formula & symmetry & functional & result & experiment \\
\hline
Cs$_{2}$ZnSe$_{2}$ & Ibam & r2SCAN+rVV10 & electron density of states mass 0.26 m_e; effective density of conduction states at 300 K 3.3e+18 per cm³; distance to the next conduction band 1.07 eV; hole mass 2.1 m_e; hole density of states mass 4.9 m_e; effective density of valence states at 300 K 2.8e+20 per cm³ & - \\
FeNi$_{5}$Al$_{4}$ & P4/mmm & r²SCAN & interband ε2 (0.5 eV) 48; interband ε2 (0.75 eV) 26; interband ε2 (1 eV) 22; interband ε2 (1.25 eV) 13; interband ε2 (1.5 eV) 10; interband ε2 (2 eV) 9.8 & - \\
NiSO4 & Cmcm & r2SCAN+U & energy above hull 0.0 meV/atom; density 4.00 g/cm³ & density 4.01 g/cm³ (orthorhombic (I), X-ray density, X-ray diffraction) \\
CeFe2Ge2 & #139 & r²SCAN & unscreened plasma energy of free electrons 2.29 eV; least unscreened plasma energy over polarisations 1.91 eV; lowest plasmon 16.01 eV; sunlight absorbed by an opaque piece 47 %; daylight through a 10 nm film 29 %; width of hyperbolic range 0.00 eV & - \\